Simulation summary

Compound & Symmetry & Case & Functional & Remark & Elastic modulus C44 [GPa] & Isotropic Poisson ratio (VRH) & Longitudinal sound velocity v_l (polycrystalline) [km/s] & v_t (polycrystal) [km/s] & θ_D from the mean sound velocity [K] \\
\hline
GeSc₂HfO₆ & #187 & - & SevenNet-l3i5 (machine-learned potential) & - & 48.84 & 0.398 & 5.659 & 2.327 & 333.4 \\
Ti₄GaC₂O & #187 & - & MACE-MPA-0 (machine-learned potential) & - & 67.28 & 0.259 & 7.134 & 4.070 & 590.5 \\
Cr₂InC & #160 & - & MACE-MPA-0 (machine-learned potential) & - & 55.14 & 0.287 & 5.458 & 2.983 & 423.9 \\
CdZn₄S₂Se₃ & #119 & - & PET-OMat-S (machine-learned potential) & - & 34.31 & 0.305 & 4.375 & 2.317 & 269.8 \\
TiCoIrAl & #93 & in the TiCoNiAl lattice & MACE-MPA-0 (machine-learned potential) & - & 134.7 & 0.364 & 6.168 & 2.850 & 410.2 \\
RhAu3Cu4 & I4/mmm & - & MACE-MPA-0 (machine-learned potential) & - & 71.83 & 0.357 & 3.858 & 1.820 & 249.3 \\
MnSn₂ & #123 & - & PET-OMat-S (machine-learned potential) & not the ground state & 8.53 & 0.285 & 2.669 & 1.463 & 170.0 \\
K₄Na₂PBi & #187 & - & GGA-PBEsol & - & 8.39 & 0.255 & 3.253 & 1.866 & 190.2 \\